First-principles data

Formula  Functional  Remark  Result
an amorphous solid of 59.2% SiO2, 40.8% CaO by moles  r2SCAN+rVV10  a learned potential made the glass  electronic dielectric constant 2.57; static relative permittivity 8.02
non-crystalline Si$_{0.6}$Al$_{0.27}$B$_{0.13}$O$_{1.8}$  r2SCAN+rVV10  a learned potential made the glass  harmonic specific heat at 500 K 1.00 kJ/(kg K); harmonic specific heat at 600 K 1.07 kJ/(kg K)